compound & symmetry & case & functional & remark & directional harmonic mean hole mass ⟨1/m$_h$*⟩⁻¹ [m0] \\
\hline
hafnium titanate & #4 & uniaxial strain ε = -0.5% along [100] & DFT-PBEsol & doubtful & 2.917 \\